Computed values

Crystal	Case	Method	Ge-O distance at the transition state (a bond that the reaction forms) [Å]	I-H distance at the transition state (a bond that the reaction forms) [Å]	O-H distance at the transition state (a bond that the reaction breaks) [Å]	Ge-I distance at the transition state (a bond that the reaction breaks) [Å]
Ge(100)-(2×1), with one I on each dimer atom	etch step (*Ge)2(*GeI)GeI + H2O(g) → (*Ge)2(*GeI)Ge(OH) + HI(g) (H2O replacing I), 1.28 nm² cell	r2SCAN+rVV10	1.96	2.12	1.05	3.41